aqueous Si-Si bond oxidation by H2O2 with added NH3 in the SiHF2-SiH3 cluster used to model silicon, 3 extra explicit water molecules, etchant 1 M with components pre-complexed, non-lowest alternative, multi-step oxidation
functional: DLPNO-CCSD(T)/CBS//B3LYP-D4 plus ωB97M-V/SMD solvation
remark: this method missed its lab check
Gibbs energy barrier at 25 °C (largest rise from the reactants or any minimum reached first): 35.6 kJ/mol

the aqueous cleavage of the Y-O bond of YCl2(H2O)-OY(OH)2(H2O) (a cluster model of Y2O3) by HCl, 3 further explicit waters, etchant at 1 mol/L, its parts already together, an alternative to the lowest path found, a path on which the metal first binds the new group
functional: ωB97M-V/C-PCM//B3LYP-D4
remark: this method missed its lab check; the metal has fewer neighbors than in many solids, so may react far more easily than its film; the metal may hold too few waters; ωB97M-V's barriers on metals are below measured ones; forms with a further bridge, which can be much lower, were left out
Gibbs energy barrier at 25 °C (largest rise from the reactants or any minimum reached first): 77.9 kJ/mol

aqueous Ti-O scission with HCl as the etching species (Ti(OH)F2-OTi(OH)3 cluster for TiO2), with 3 extra waters treated explicitly, 1 mol L⁻¹ preassembled etchant, metal first coordinates the incoming group
functional: ωB97M-V/C-PCM//B3LYP-D4
remark: this method missed its lab check; the vibrations don't confirm a saddle; the metal has fewer neighbors than in many solids, so may react far more easily than its film; the metal may hold too few waters; ωB97M-V's barriers on metals are below measured ones; forms with a further bridge, which can be much lower, were left out
Gibbs energy barrier at 25 °C (largest rise from the reactants or any minimum reached first, even off the path): 54.9 kJ/mol
log10 of the Eyring rate per bond in s⁻¹ (25 °C, 1 mol/L of preassociated etchant): 3.2

reaction in which OH⁻, accompanied by N(CH3)4⁺, splits the Si–N bond of the silicon nitride model fragment Si(NHSiH3)(NH2)2-NH2 in an aqueous medium, 3 more waters included explicitly, 1 mol dm⁻³ etchant with its components already associated, proceeds associatively
functional: r2SCAN-D4/SMD//B3LYP-D4
remark: this method missed its lab check; ωB97M-V's Si-N barriers are far below those from measured etch rates
Gibbs energy barrier at 25 °C (largest rise from the reactants or any minimum reached first): 66.9 kJ/mol
log10 of the Eyring rate per bond in s⁻¹ (25 °C, 1 mol/L of preassociated etchant): 1.1

the aqueous cleavage of the Mo-O bond of MoO2(OH)-OMoO2OH (a cluster model of MoO3) by acid hydrolysis with H3O⁺, 1 further explicit water, etchant at 1 mol/L, hydrolysis
functional: r2SCAN-D4/SMD//B3LYP-D4
remark: this method missed its lab check; rough, as its top isn't a saddle; the metal has fewer neighbors than in many solids, so may react far more easily than its film; the metal may hold too few waters; with so few waters the barrier may be far off; ωB97M-V's barriers on metals are below measured ones; forms with a further bridge, which can be much lower, were left out
Gibbs energy barrier at 25 °C (largest rise from the reactants or any minimum reached first): 52.8 kJ/mol
log10 of the Eyring rate per bond in s⁻¹ (25 °C, 1 mol/L of etchant): 3.5

the aqueous cleavage of the B-O bond of B(OH)2-OSi(OH)3 (a cluster model of borosilicate glass) by HF, 1 further explicit water, etchant at 1 mol/L, associative path
functional: DLPNO-CCSD(T)/CBS//B3LYP-D4 plus ωB97M-V/SMD solvation
remark: this method missed its lab check
Gibbs energy barrier at 25 °C (largest rise from the reactants or any minimum reached first): 75.0 kJ/mol
log10 of the Eyring rate per bond in s⁻¹ (25 °C, 1 mol/L of etchant): -0.3

aqueous-phase rupture of the Si–Ge linkage in Si(GeH3)2(OH)-GeH3, a cluster mimicking SiGe, by HF2⁻ in the presence of NH4⁺, 3 more waters included explicitly, 1 mol dm⁻³ etchant with its components already associated, proceeds associatively
functional: LC-ωPBE-D3(BJ)/SMD//B3LYP-D4
remark: this method missed its lab check; ωB97M-V's barriers for Ge and SiGe are far above those from measured etch rates
Gibbs energy barrier at 25 °C (largest rise from the reactants or any minimum reached first): 83.4 kJ/mol
log10 of the Eyring rate per bond in s⁻¹ (25 °C, 1 mol/L of preassociated etchant): -1.8

solution-phase oxidation of the Si-Si linkage of SiH3-SiH3 (a molecular cluster representing silicon) by HO2⁻ in water, multistep oxidation in 1 M etchant with 6 extra explicit solvent waters
functional: ωB97M-V/SMD//B3LYP-D4
remark: this method missed its lab check
Gibbs energy barrier at 25 °C (largest rise from the reactants or any minimum reached first): 63.7 kJ/mol
log10 of the Eyring rate per bond in s⁻¹ (25 °C, 1 mol/L of etchant): 1.6
log10 of the second-order Eyring rate constant per bond in L mol⁻¹ s⁻¹ (25 °C, dilute limit): 1.6

In–P oxidation by Cl2(aq) in InP modeled as the In(OH)2(H2O)-PH2 cluster, multistep oxidation in 1 M etchant with 3 extra explicit solvent waters
functional: ωB97M-V/SMD//B3LYP-D4
remark: this method missed its lab check; a lower path may exist; the metal has fewer neighbors than in many solids, so may react far more easily than its film; the metal may hold too few waters; ωB97M-V's barriers on metals are below measured ones
Gibbs energy barrier at 25 °C (largest rise from the reactants or any minimum reached first): 3.7 kJ/mol
log10 of the Eyring rate per bond in s⁻¹ (25 °C, 1 mol/L of etchant): 12.1

aqueous Si-C bond cleavage of SiF3-CH=CH2 by OH⁻ (cluster model of an as-deposited or plasma-treated low-k film), 3 additional explicit H₂O, etchant at 1 mol L⁻¹, associative reaction path
functional: r2SCAN-D4/SMD//B3LYP-D4
remark: this method missed its lab check
Gibbs energy barrier at 25 °C (largest rise from the reactants or any minimum reached first): 111.4 kJ/mol
log10 of the Eyring rate per bond in s⁻¹ (25 °C, 1 mol/L of etchant): -6.7

the aqueous cleavage of the Si-N bond of Si(OH)2F-NHSiH3 (a cluster model of silicon nitride) by F⁻ with NH4⁺, 3 further explicit waters, etchant at 1 mol/L, its parts already together, associative path
functional: ωB97M-V/SMD//B3LYP-D4
remark: this method missed its lab check; ωB97M-V's Si-N barriers are far below those from measured etch rates
Gibbs energy barrier at 25 °C (largest rise from the reactants or any minimum reached first): 26.6 kJ/mol
log10 of the Eyring rate per bond in s⁻¹ (25 °C, 1 mol/L of preassociated etchant): 8.1

the aqueous cleavage of the Si-Si bond of Si(OH)3-SiH2F (a cluster model of silicon) by HF, 3 further explicit waters, etchant at 1 mol/L, associative path
functional: ωB97M-V/C-PCM//B3LYP-D4
remark: this method missed its lab check
Gibbs energy barrier at 25 °C (largest rise from the reactants or any minimum reached first): 85.1 kJ/mol
log10 of the Eyring rate per bond in s⁻¹ (25 °C, 1 mol/L of etchant): -2.1

rupture of the Si–H bond in SiH(OH)2-H on reaction with F⁻ in aqueous medium, 3 additional explicit H₂O, etchant at 1 mol L⁻¹, associative reaction path
functional: DLPNO-CCSD(T)/CBS//B3LYP-D4 plus ωB97M-V/SMD solvation
remark: this method missed its lab check
Gibbs energy barrier at 25 °C (largest rise from the reactants or any minimum reached first): 81.4 kJ/mol
log10 of the Eyring rate per bond in s⁻¹ (25 °C, 1 mol/L of etchant): -1.5

aqueous cleavage of the Si-Si bond of SiF3-SiH2PH2 (a cluster model of phosphorus-doped silicon) by F⁻, 3 additional explicit water molecules, 1 M etchant, associative pathway, not the lowest path found
functional: LC-ωPBE-D3(BJ)/SMD//B3LYP-D4
remark: this method missed its lab check; rough, as a constrained structure stands in for a saddle
Gibbs energy barrier at 25 °C (largest rise from the reactants or any minimum reached first): 89.7 kJ/mol

the aqueous cleavage of the Hf-O bond of Hf(OH)3-OHf(OH)3 (a cluster model of HfO2) by F⁻, 6 further explicit waters, etchant at 1 mol/L, an alternative to the lowest path found, a path on which the metal first binds the new group
functional: r2SCAN-D4/SMD//B3LYP-D4
remark: this method missed its lab check; the metal has fewer neighbors than in many solids, so may react far more easily than its film; the metal may hold too few waters; ωB97M-V's barriers on metals are below measured ones; forms with a further bridge, which can be much lower, were left out
Gibbs energy barrier at 25 °C (largest rise from the reactants or any minimum reached first): 55.6 kJ/mol

cleavage of the Sc–O bond by aqueous OH⁻ in the ScF2(H2O)-OSc(OH)2(H2O) cluster model of Sc2O3, explicit solvation by 3 extra waters, 1 molar etchant, hydrolytic mechanism
functional: PBE0-D3(BJ)/SMD//B3LYP-D4
remark: this method missed its lab check; the metal has fewer neighbors than in many solids, so may react far more easily than its film; the metal may hold too few waters; ωB97M-V's barriers on metals are below measured ones; forms with a further bridge, which can be much lower, were left out
Gibbs energy barrier at 25 °C (largest rise from the reactants or any minimum reached first): 40.8 kJ/mol
log10 of the Eyring rate per bond in s⁻¹ (25 °C, 1 mol/L of etchant): 5.6